First-principles data

Task: estimate the r2SCAN+rVV10 result for C13H13ClN4O (P-1).
Answer: C24 -6.6 GPa, C25 -0.4 GPa, C26 2.3 GPa, C34 -0.1 GPa, C35 -1.7 GPa and C36 0.4 GPa

Q: What does r2SCAN+rVV10 give for BiY6Sb2Te3 (C2/m)?
A: The C11 is 149 GPa, the C12 is 20.1 GPa, the C13 is 24.0 GPa, the C22 is 114 GPa, the C23 is 62.9 GPa and the C33 is 108 GPa.

Q: What does r2SCAN+U give for MnGeF6 (P21/c)?
A: The C46 is -4.2 GPa.

Q: What does r2SCAN meta-GGA give for Y2IrO6 (yttrium iridium oxide) (P21/c)?
A: The C46 is 3.7 GPa.

Task: estimate the r2SCAN meta-GGA result for SrCuGe2 (Cmcm).
Answer: C11 91.4 GPa, C12 44.3 GPa, C13 39.0 GPa, C22 126 GPa, C23 58.3 GPa and C33 113 GPa

Task: estimate the r2SCAN meta-GGA result for HfAl4C4 (P-3m1).
Answer: C11 382 GPa, C12 124 GPa, C13 70.7 GPa, C33 397 GPa, C44 127 GPa and C14 11.8 GPa

Task: estimate the r2SCAN meta-GGA result for TiGaSi (titanium gallium silicide) (Cmcm).
Answer: C11 228 GPa, C12 74.7 GPa, C13 108 GPa, C22 185 GPa, C23 58.2 GPa and C33 261 GPa

Q: What does r2SCAN meta-GGA give for LaMgAg2Au4 intermetallic (R-3m) (remark: elastically unstable)?
A: The C11 is 137 GPa, the C12 is 80.3 GPa, the C13 is 68.1 GPa, the C33 is 85.8 GPa, the C44 is 10.3 GPa and the C14 is -18.7 GPa.

Q: What does r2SCAN meta-GGA give for Mn3NiRh12 intermetallic (P4/mmm)?
A: The C11 is 331 GPa, the C12 is 176 GPa, the C13 is 172 GPa, the C33 is 332 GPa, the C44 is 152 GPa and the C66 is 160 GPa.

Task: estimate the r2SCAN+rVV10 result for PS2 (C2).
Answer: C46 -2.9 GPa

Q: What does r2SCAN meta-GGA give for Sc6IrIn5 (Immm)?
A: The C44 is 56.3 GPa, the C55 is 44.3 GPa and the C66 is 59.3 GPa.

Task: estimate the r2SCAN meta-GGA result for SrRuRhGe2 (strontium ruthenium rhodium germanide) (I-4m2).
Answer: C11 193 GPa, C12 73.1 GPa, C13 52.6 GPa, C33 107 GPa, C44 59.6 GPa and C66 86.0 GPa